Within GGA-PBEsol, Pt_4 cluster on monolayer MoS2 (unreacted with the surface) (remark: the same calculation in r2SCAN+rVV10 missed its lab check) is found to have an energy of the heaped or upright form less the flat-lying form of -1.34 eV.

Within GGA-PBEsol, Sb_5 cluster on the clean TiN(100) surface (unreacted with the surface) (remark: the same calculation in r2SCAN+rVV10 missed its lab check) is found to have an energy of the heaped or upright form less the flat-lying form of 0.42 eV.

Within HSE06+D3(BJ)//r2SCAN+rVV10, a supported Cu_4 cluster on bare α-Al2O3(0001) (unreacted with the surface) (remark: the same calculation in r2SCAN+rVV10 missed its lab check; the flat form isn't level) is found to have an energy of the heaped or upright form less the flat-lying form of 0.47 eV.